Simulation summary

r²SCAN predicts that a (110) slab of MgNi$_2$Sb in Fm-3m, No. 225 (film thickness 6.5 Å) has a surface energy of 0.90 J/m2.

MACE-MPA-0 (machine-learned potential) predicts that a (101) slab of ScTi$_2$Fe$_3$ in P4/mmm, No. 123 (film thickness 11.2 Å) has a surface energy of 2.37 J/m2.

PBEsol predicts that a (110) slab of MnRuCoSn in F-43m, No. 216 (film thickness 6.4 Å) has a surface energy of 1.93 J/m2.

PET-OMat-S (machine-learned potential) gives a (100) slab of Nb$_3$AsP$_2$ in Fdd2, No. 43 (film thickness 4.8 Å) a surface energy of 1.77 J/m2.

mBEEF predicts that a (101) slab of YNi$_2$Cu$_4$ in I4/mmm, No. 139 (film thickness 11.3 Å) (remark: doubtful: it includes the strain energy of another functional's geometry) has a surface energy of 1.60 J/m2.

LDA gives a (11-20) slab of Ag$_4$Cu$_3$Al in R3m, No. 160 (film thickness 7.0 Å) (remark: doubtful: it includes the strain energy of another functional's geometry) a surface energy of 1.59 J/m2.

r2SCAN+SOC predicts that the (001) surface of ScPtAl in Pnma (7.5 Å film) (remark: doubtful: it includes the strain energy of another functional's geometry) has a surface energy of 1.73 J/m2.

r2SCAN+D3(BJ)-ATM gives a (100) slab of YZn$_2$Ga$_2$ in I4/mmm, No. 139 (film thickness 10.1 Å) (remark: doubtful: the cells may differ in a second way, such as a distortion that only some of them made, so their differences needn't come from the stated change) a surface energy of 1.33 J/m2.

r2SCAN+SOC predicts that the (100) surface of YAu2Ga2 in P4/nmm (4.3 Å film) (remark: doubtful: it includes the strain energy of another functional's geometry) has a surface energy of 1.07 J/m2.

HSE06 predicts that a (10-10) slab of Hf$_4$CN$_3$ in P-3m1, No. 164 (film thickness 8.2 Å) (remark: doubtful: it includes the strain energy of another functional's geometry) has a surface energy of 2.44 J/m2.

HSE06 predicts that a (110) slab of Sc$_4$GeTe$_4$ in C2/m, No. 12 (film thickness 11.3 Å) (remark: doubtful: it includes the strain energy of another functional's geometry) has a surface energy of 0.99 J/m2.

PBEsol gives a (11-20) slab of BaHfAs$_2$ in P6$_3$/mmc, No. 194 (film thickness 10.0 Å) a surface energy of 0.91 J/m2.

optB86b-vdW gives a (10-10) slab of Mg$_6$Ir$_2$Ag in P-3m1, No. 164 (film thickness 7.9 Å) (remark: doubtful: it includes the strain energy of another functional's geometry) a surface energy of 1.47 J/m2.

MACE-MPA-0 (machine-learned potential) predicts that a (010) slab of In$_2$Te in C2/m, No. 12 (film thickness 10.9 Å) (remark: doubtful) has a surface energy of 0.24 J/m2.

PBEsol predicts that the (100) surface of TaTi2Si3 in P2/m (8.4 Å film) has a surface energy of 2.02 J/m2.

vdW-DF3-opt1 predicts that a (100) slab of Pt$_4$ZnAl$_3$ in I4/mmm, No. 139 (film thickness 10.0 Å) (remark: doubtful: it includes the strain energy of another functional's geometry) has a surface energy of 1.58 J/m2.

HISS predicts that a (001) slab of Sc$_4$FeTe in C2/c, No. 15 (film thickness 10.1 Å) (remark: doubtful: it includes the strain energy of another functional's geometry) has a surface energy of 1.38 J/m2.

HSE06 gives a (110) slab of manganese aluminum in Pm-3m, No. 221 (film thickness 6.2 Å) (remark: doubtful: it includes the strain energy of another functional's geometry) a surface energy of 1.15 J/m2.

PBEsol gives a (010) slab of InAl$_2$AsSb$_2$ in Imm2, No. 44 (film thickness 19.4 Å) a surface energy of 0.62 J/m2.

r2SCAN+rVV10 gives a (001) slab of Zr$_2$CrN$_3$ in Immm, No. 71 (film thickness 9.3 Å) (remark: doubtful: it includes the strain energy of another functional's geometry) a surface energy of 2.98 J/m2.

vdW-DF3-opt1 gives the (101) surface of Y5Sc4In4 in I4/m (8.8 Å film) (remark: doubtful: it includes the strain energy of another functional's geometry) a surface energy of 1.31 J/m2.

GAM predicts that the (001) surface of Y4PdNi in C2/c (7.7 Å film) (remark: doubtful: it includes the strain energy of another functional's geometry) has a surface energy of 1.17 J/m2.

PBEsol predicts that a (0001) slab of Ba$_3$Sr$_3$Ca in P6$_3$/m, No. 176 (film thickness 13.7 Å) has a surface energy of 0.39 J/m2.

vdW-DF predicts that a (11-20) slab of BaNi$_2$Ge in R-3m, No. 166 (film thickness 8.2 Å) (remark: doubtful: it includes the strain energy of another functional's geometry) has a surface energy of 0.96 J/m2.